DFT results

single W atom on unsupported 1H-phase TaS₂ monolayer with one substitutional O at an upper-face S site, at the top of the penetration barrier by rev-vdW-DF2 → r_min(W–Ta) 2.56 Å, E_def of the sheet 5.52 eV